Calculated properties

| Crystal | Symmetry | System | Method | Remark | Result |
|---|---|---|---|---|---|
| fluorinated (-111) facet of m-HfO2 (θ_F = 18.3 nm⁻²) | - | surface Hf atom (bonded to 3 O, 4 F and H; 2.2 Å below the adsorbate-free surface's top heavy atom) beside intact adsorbed Si2H6, areal coverage of 0.76 per square nanometer | r2SCAN ΔSCF on r2SCAN+rVV10 geometries | its lab check passed, but had no case like this; the surface is metastable, as it has a lower form; less sure for a transition metal in a compound | initial-state component of the Hf 4f7/2 binding energy shift with respect to the substrate line 0.76 eV |
| HCOO adsorbed on Mo(110) precovered with 7.1 CO per nm² | - | 1.12 nm² cell | rev-vdW-DF2 | this method missed its lab check on clean surfaces | formation energy taking H2O(g), CH4(g) and H2(g) as reference states 0.27 eV; ΔΔE_ads vs. clean surface (positive = weaker binding) 0.43 eV |
| m-zirconium dioxide | - | N_O-Ca_Zr complex, charge-state-specific ground-state geometry | DD-r2SCAN | not checked against measurements | ε(2+/1+) − Ev 2.05 eV; pressure dependence of the (+2/+1) level above EV, d(ET − EV)/dP -22 meV/GPa; pressure coefficient of the (+2/+1) transition level relative to the conduction band, as depth below the CBM 24 meV/GPa |
| an As vacancy near the interface of Al2O3 on As-terminated In0.5Ga0.5As(001) | - | 3.8 Å into the In0.5Ga0.5As from interface 1, the upper As-terminated (001) face of In0.5Ga0.5As against Al2O3, at a site bonded to 2 Ga + 2 In | HSE | one site in one model; a metastable level; includes a wider rearrangement of the stack; not converged with the cell's size; this method missed its lab check | defect level above the In0.5Ga0.5As VBM for a change of charge from 0 to -1 with atoms frozen in the initial-state geometry 0.68 eV; lattice relaxation energy following the vertical 0 → -1 transition 0.31 eV; defect level above the In0.5Ga0.5As VBM for a change of charge from -1 to 0 with atoms frozen in the initial-state geometry 0.10 eV; lattice relaxation energy following the vertical -1 → 0 transition 0.27 eV; ΔQ (0/-1) 3.9 amu^½ Å |
| HF cleavage of Si-C in Si(OH)3-CF3(aq), a cluster model of a low-κ film as made or after plasma | - | with 3 extra explicit water molecules and 1 M etchant, via an associative route | ωB97M-V/C-PCM//B3LYP-D4 | this method missed its lab check | reactant-complex free energy at 25 °C, referenced to the free reactants 19.3 kJ/mol; Gibbs energy change at 25 °C on going from the separated reactants to transition state 1 (Si-F formation accompanied by 2 H transfers) 37.3 kJ/mol; Gibbs free energy of the intermediate (adduct) relative to the separated reactants at 25 °C 10.3 kJ/mol; ΔG(TS2) vs. separated reactants (Si–C scission, 3 H transfers, 25 °C) 85.9 kJ/mol; Gibbs free energy of the product complex relative to the separated reactants at 25 °C -116.8 kJ/mol |
| AlI3 adsorbed on Al/Ni-terminated NiAl(110) precovered with 3.2 PF3 per nm² | - | 0.94 nm² cell | RPBE//rev-vdW-DF2 | the same calculation in rev-vdW-DF2 missed its lab check on clean surfaces; it may split as it lands | energy of adsorption (negative = exothermic) 0.80 eV; ΔΔE_ads vs. clean surface (positive = weaker binding) 1.63 eV |
| thermal ALD of TiSi2 on Si/Ti-terminated C54-TiSi2(131) (axes a < b < c) from TiBr4, then SiH3Cl | - | doses: 10 Pa for 2 s then 100 Pa for 10 s, with 5 s purges | a mean-field microkinetic model on r2SCAN+rVV10//rev-vdW-DF2 (worse than guessing on published processes) | this model missed its lab check; saturation is unsure, as dense layers rebuild the surface; no growth of TiSi2; that may be false, as this functional puts deposition too far uphill | net Si loading per cycle at T = 400 °C 0.00 atoms/nm²; net Ti loading per cycle at T = 400 °C 0.00 atoms/nm² |
| perovskite BaTiO3 with 3 La for Ba and 3 Al for Ti in 8 formula units | - | one quasi-random cell, stress-free, space group Cm, pseudocubic axes a ≤ b ≤ c | PBEsol on r2SCAN+rVV10 geometries | this method missed its lab check | optical dielectric constant along the a axis 5.72; ε∞ (E ∥ b) 5.80; optical dielectric constant along the c axis 5.80 |
| magnesium aluminum oxide spinel | - | Pd_Al defect, Δμi = 0 for all elements, relative to the elemental phases | rev-vdW-DF2 with HSE06 band edges | not checked against measurements | energy of defect formation with the Fermi level at the gap centre 7.76 eV; equilibrium charge state for a mid-gap Fermi level 0.00 e |
| wurtzite GaN | P63mc | Ge on Ga's site next to Li on Ga's site, in its lowest form at each charge | DD-r2SCAN | not checked against measurements | V_rel (q = +1, EF = VBM) 2.5 Å³; charge-state +1 relaxation volume, Fermi level pinned to the conduction band edge 8.5 Å³; change in formation energy per unit tensile biaxial strain in the (001) plane for charge state +1 with the Fermi level at the valence band maximum -104 meV/%; strain derivative of the defect formation energy for uniaxial stress along [100] (tensile strain positive), charge state +1, EF at the VBM, minimum over defect orientations -53 meV/%; max. dE_f/dε over orientations (uniaxial stress ∥ [100], tensile ε > 0, q = +1, EF = E_VBM) -13 meV/% |
| Si30C10O55H30 model of organosilicate glass (SiCOH) with a methyl-to-silicon ratio of 1:3 | - | reaction Si-CH3 + HBr → Si-Br + CH4 of one molecule with one Si-CH3 bond, one bond chosen as representative, 1.83 Å long, coordination 3 O + 1 C at the attacked Si and 3 H + 1 Si at the leaving C, angles to the bond at that C 109°, 111°, 112° | PBE0-D3(BJ) on r2SCAN+rVV10 geometries | not checked against measurements; the glass is a bond-switching model | reactant complex energy with respect to the isolated molecule and the empty glass -0.22 eV |
| β-gallium(III) oxide | C2/m | Cd_Ga defect, charge +1, spin 1, on the Ga site with 6 O at a mean 2.00 Å, about Cs symmetry, nucleus: O with 2 Ga at 1.83 Å and 1 Cd at 2.06 Å, 3.14 Å from the atom with the most spin | PBEsol on HSE06 geometries | - | ¹⁷O hyperfine coupling (Axx + Ayy + Azz)/3 -18.1 MHz; A_dip(¹⁷O) (A∥ = A_iso + 2A_dip) -11.6 MHz; nuclear quadrupole coupling constant of ¹⁷O 7.83 MHz; net unpaired spin inside the atomic Voronoi polyhedron 0.145 electrons |
| a-In-Zn-O (cation ratio In:Zn = 5:1) | - | In atom (neighbours O at 2.15, 2.23, 2.33, 2.34, 2.51 and 2.56 Å; H at 1.73 Å; nearest metal Zn at 3.29 Å; 1.73 Å from the defect) at an O vacancy with one H 2.8 Å away (charge -1; as H on metal; the missing O was bonded to 3 In; the metals nearest to the vacant site are In at 1.5 Å, In at 1.9 Å, In at 2.3 Å, In at 2.8 Å and In at 3.4 Å) | LAK on r2SCAN geometries | such values missed their lab check, which had only other elements; a learned potential made the glass; metals trap two of the electrons, and in HSE06 such forms are almost never as stable as charge +1 | C_Q(¹¹⁵In) -425 MHz; electric field gradient asymmetry parameter 0.28 |
| N2H4* on Ru(10-15) at an EtCp precoverage of 1.8 nm⁻² | - | 1.69 nm² of surface per periodic cell | optB88-vdW//rev-vdW-DF2 | the same calculation in rev-vdW-DF2 missed its lab check on clean surfaces | energy of adsorption (negative = exothermic) -1.50 eV |
| a-In-Zn-O (cation ratio In:Zn = 1:5) | - | Zn atom (bonded to 4 O at 1.88 to 2.03 Å), pristine, quenched model 4 | r²SCAN | such values missed their lab check; a learned potential made the glass | ⁶⁷Zn C_Q 16.7 MHz; electric field gradient asymmetry parameter 0.63 |
| Nb(iPr)Cl4 + e⁻ → NbCl4⁻ + (CH3)2CH• (gas phase) | - | - | PBE0-D3(BJ)//ωB97X-D3(BJ) | not checked against measurements | minimum energy thermochemically required for the reaction at 0 K -1.20 eV |